{"compound": "As2 Cd1", "space_group": "Pna21, orthorhombic", "system": "(010) surface plane, film thickness 8.5 Å", "method": "PBEsol+D3(BJ)", "work function [eV]": 4.78}
{"compound": "hcp Al", "space_group": "P63/mmc", "system": "(10-11) surface, 10.9 Å film", "method": "DFT (r2SCAN)", "work function [eV]": 4.15, "lab value": "Al (phase not stated): work function 4.2 eV (value at 0 K)"}